First-principles data

According to r²SCAN+rVV10//rev-vdW-DF2, H2 adsorbed on Mo(110) precovered with 4.5 N(CH3)2 per nm² (1.12 nm² cell) (remark: the same calculation in rev-vdW-DF2 missed its lab check on clean surfaces; it may split as it lands; it binds differently on the clean surface) has a shift in adsorption energy vs. the clean surface (positive if weaker) of 0.44 eV.

According to optB88-vdW//rev-vdW-DF2, CH<sub>3</sub>CH<sub>2</sub>I on EtCp-precovered Ru(0001) (1.9 EtCp/nm²) (cell cross-section 1.59 nm^2) (remark: the same calculation in rev-vdW-DF2 missed its lab check on clean surfaces; the clean surface's cell may differ in width) has a shift in adsorption energy vs. the clean surface (positive if weaker) of 0.12 eV.